Task: estimate the r²SCAN result for Ti2ReSi (Fm-3m).
Answer: net moment 0.00 μB per atom

Q: What does r2SCAN+rVV10 give for Ba3Sn2(BO3)3Br (C2221)?
A: The net moment is 0.00 μB per atom.